First-principles data

Calculations on CaMnF6(001) surface (Fm-3m) (8.1-Å-thick slab) with PBEsol+U yield a largest on-site spin moment of 2.854 Bohr magnetons.